We ran HSEsol on CGa$_2$S (#122) and found that its calculated direct band gap is 2.432 eV.